We ran PET-OMat-S (machine-learned potential) on Hg3CdCa4Ge4 (I-42m) and found that its Hill shear modulus is 22.81 GPa, its VRH-averaged elastic modulus E is 58.86 GPa, its frequency of the highest optical mode at Γ in the computed cell is 169.8 1/cm, its mixing enthalpy with respect to P4/nmm CaHgGe and P4/nmm CaCdGe is -1.054 meV per atom, its VRH Poisson's ratio is 0.290 and its isotropic aggregate VP is 3.432 km/s.

When the Al2PdMn(110) surface (P4/mmm) (film 4.0 angstroms in thickness) is calculated with PBEsol, the average nearest-neighbor distance ⟨dNN⟩ is 2.557 Å, the film thickness (nucleus to nucleus) is 2.204 Å and the separation of the closest pair of atoms is 2.555 Å.